Q: What does PBE give for Ge3SiO8 [C2]?
A: The lattice parameter a is 7.205 Å, the length of lattice vector b is 7.196 Å, the lattice constant c is 7.203 Å, the density ρ is 3.326 g/cm^3, the average nearest-neighbor distance is 1.709 Å and the conventional-cell β is 90.10 deg.

Task: estimate the PBE result for the (11-20) face of LiCuPb [P63/mmc, #194] (9.3 Å thick layer).
Answer: N(E) within ~0.2 eV of EF 0.474 states/eV per atom

Task: estimate the rev-vdW-DF2 result for Sb_{Ge}× in GeBiSbS4 [R3m, #160] (supercell size: 28 atoms).
Answer: average outward breathing displacement of the defect's nearest neighbours 0.032 Å and largest displacement magnitude among host-lattice atoms 0.080 Å

Q: What does LDA give for V_{Zr}× in HfZrN2 [P-6m2, #187] (supercell size: 36 atoms)?
A: The N(E) within ~0.4 eV of EF is 0.261 states/eV per atom.